[LAK ΔSCF on r²SCAN geometries] monoclinic ZrO2(010) slab contacted on both sides by TiN(001), with a surplus of 5.5 O atoms nm⁻², Ti atom (bonded to 5 N at 2.07 to 2.16 Å; 2.2 Å from the defect's centre; 4.3 Å into the electrode from the electrode's other outer plane) at an N vacancy (4.3 Å into the electrode from the electrode's outer plane) in a stack (remark: atoms' shifts narrowly missed their lab check; one small model of the interface): Ti 2p3/2 BE (vs. EF, calibrated to one measured line) = 454.69 eV, ΔBE of Ti 2p (reference: mean line inside the electrode, defect absent) = -0.23 eV